Computed values

Within r2SCAN+rVV10, the La-Ag-Bi compound La$_2$AgBi$_4$ (space group P-4m2, No. 115) is found to have a centre of gravity of the occupied Bi 6s states with respect to the Fermi energy of -10.55 eV, a per-atom electron population of the occupied Bi(6p) states of 3.4 and a centre of gravity of the occupied Bi 6p states with respect to the Fermi energy of -2.02 eV.
Y$_4$GaSeS$_2$ (space group P2/m, No. 10) was studied in DFT (r2SCAN), where its centre of gravity of the occupied Se 4p states with respect to the Fermi energy equals -4.79 eV, its per-atom electron population of the occupied S(3p) states equals 4.7 and its centre of gravity of the occupied S 3p states with respect to the Fermi energy equals -5.17 eV.
Y$_2$CBi (space group P6$_3$/mmc, No. 194) was studied in DFT (r2SCAN), where its centre of gravity of the occupied Bi 6p states with respect to the Fermi energy equals -2.64 eV.
Within DFT (r2SCAN), Sr2AuUS5 (space group Cmc21) is found to have a centre of gravity of the occupied S 3p states with respect to the Fermi energy of -2.72 eV.
Within DFT (r2SCAN), Y$_4$GeAs$_2$S (space group P2/m, No. 10) is found to have a centre of gravity of the occupied As 4s states with respect to the Fermi energy of -10.62 eV, a per-atom electron population of the occupied As(4p) states of 4.0, a centre of gravity of the occupied As 4p states with respect to the Fermi energy of -2.52 eV, a per-atom electron population of the occupied S(3p) states of 4.8 and a centre of gravity of the occupied S 3p states with respect to the Fermi energy of -4.42 eV.
YSc$_2$SiC (space group P4/mmm, No. 123) was studied in DFT (r2SCAN), where its centre of gravity of the occupied C 2p states with respect to the Fermi energy equals -2.90 eV.
Within r2SCAN+rVV10, the Ca-In-Bi compound CaIn$_2$Bi$_5$ (space group I4/mmm, No. 139) is found to have a centre of gravity of the occupied Bi 6p states with respect to the Fermi energy of -2.69 eV.
the manganese aluminum telluride MnAlTe$_4$ (space group P2/m, No. 10) was studied in r2SCAN+rVV10, where its centre of gravity of the occupied Te 5p states with respect to the Fermi energy equals -2.54 eV.
Within DFT (r2SCAN), Y$_6$TeSe$_2$S$_3$ (space group C2/m, No. 12) is found to have a centre of gravity of the occupied Se 4p states with respect to the Fermi energy of -4.77 eV, a per-atom electron population of the occupied S(3p) states of 4.6 and a centre of gravity of the occupied S 3p states with respect to the Fermi energy of -5.77 eV.
Within DFT (r2SCAN), Y6C3Te (space group P21/m) is found to have a centre of gravity of the occupied Te 5p states with respect to the Fermi energy of -4.08 eV.
the yttrium bismuth phosphide Y$_5$BiP$_4$ (space group R-3m, No. 166) was studied in DFT (r2SCAN), where its centre of gravity of the occupied P 3p states with respect to the Fermi energy equals -2.66 eV.
Within r2SCAN+rVV10, Ag5UCl12 (space group P-1) is found to have a centre of gravity of the occupied Cl 3p states with respect to the Fermi energy of -2.98 eV.
Pu$_2$Br$_2$Cl$_3$ (space group C2/m, No. 12) was studied in r2SCAN+U, where its centre of gravity of the occupied Cl 3p states with respect to the Fermi energy equals -5.02 eV.
Y$_2$Sc$_2$CBi$_2$ (space group I4/mmm, No. 139) was studied in DFT (r2SCAN), where its centre of gravity of the occupied Bi 6s states with respect to the Fermi energy equals -11.79 eV, its per-atom electron population of the occupied Bi(6p) states equals 3.9 and its centre of gravity of the occupied Bi 6p states with respect to the Fermi energy equals -3.34 eV.
the europium manganese phosphide EuMn$_2$P$_2$ (space group P-3m1, No. 164) was studied in DFT (r2SCAN), where its centre of gravity of the occupied P 3p states with respect to the Fermi energy equals -3.23 eV.
Within r2SCAN+rVV10, La$_4$SbPTe$_2$ (space group P2/m, No. 10) is found to have a centre of gravity of the occupied Te 5p states with respect to the Fermi energy of -3.63 eV.
Within r2SCAN+rVV10, the bismuth gold selenide Bi$_2$AuSe$_2$ (space group P2$_1$/m, No. 11) is found to have a centre of gravity of the occupied Se 4p states with respect to the Fermi energy of -2.94 eV.
Na2Ni2USe4 (space group P-1) was studied in DFT (r2SCAN), where its centre of gravity of the occupied Se 4p states with respect to the Fermi energy equals -3.53 eV.
Within DFT (r2SCAN), Y$_5$P$_4$Te (space group Immm, No. 71) is found to have a centre of gravity of the occupied Te 5p states with respect to the Fermi energy of -4.20 eV.
Y$_8$PtAs$_3$Te$_4$ (space group R-3m, No. 166) was studied in r2SCAN+rVV10, where its centre of gravity of the occupied As 4p states with respect to the Fermi energy equals -3.11 eV, its per-atom electron population of the occupied Te(5s) states equals 1.6, its centre of gravity of the occupied Te 5s states with respect to the Fermi energy equals -12.29 eV, its per-atom electron population of the occupied Te(5p) states equals 4.6 and its centre of gravity of the occupied Te 5p states with respect to the Fermi energy equals -3.89 eV.
La4GeSb2Te (space group P2/m) was studied in r2SCAN+rVV10, where its centre of gravity of the occupied Ge 4p states with respect to the Fermi energy equals -0.88 eV, its per-atom electron population of the occupied Sb(5s) states equals 1.5, its centre of gravity of the occupied Sb 5s states with respect to the Fermi energy equals -8.62 eV, its per-atom electron population of the occupied Sb(5p) states equals 3.7, its centre of gravity of the occupied Sb 5p states with respect to the Fermi energy equals -1.79 eV and its per-atom electron population of the occupied Te(5s) states equals 1.6.
rock-salt neptunium bismuthide was studied in r2SCAN+rVV10, where its centre of gravity of the occupied Bi 6p states with respect to the Fermi energy equals -2.27 eV.
Within r2SCAN+rVV10, the rubidium magnesium uranium telluride Rb$_2$MgUTe$_4$ (space group P2/m, No. 10) is found to have a centre of gravity of the occupied Te 5s states with respect to the Fermi energy of -10.72 eV, a per-atom electron population of the occupied Te(5p) states of 4.8 and a centre of gravity of the occupied Te 5p states with respect to the Fermi energy of -2.32 eV.
La8Ge3PTe4 (space group R-3m) was studied in r2SCAN+rVV10, where its centre of gravity of the occupied Te 5p states with respect to the Fermi energy equals -3.34 eV.